Calculated properties

At the LAK on r²SCAN geometries level, an In atom (neighbours O at 2.07, 2.15, 2.23, 2.24, 2.25 and 2.34 Å; nearest metal Ga at 3.09 Å; 4.01 Å from the defect) at an O vacancy (charge +1; the missing O was bonded to 2 In and 1 Zn; nearest metals In at 2.1 Å, In at 2.1 Å, Zn at 2.7 Å, Zn at 3.6 Å and Zn at 3.7 Å) in amorphous InGaZnO4 with a low mass density of 5.53 g cm⁻³ (remark: a learned potential made the glass; it may ionize in a larger cell; this form is never the stable one in HSE06) shows a net s spin on the atom (in its PAW sphere) of 0.002 electrons, a net p spin on the atom (in its PAW sphere) of -0.001 electrons and a net d spin on the atom (in its PAW sphere) of 0.000 electrons.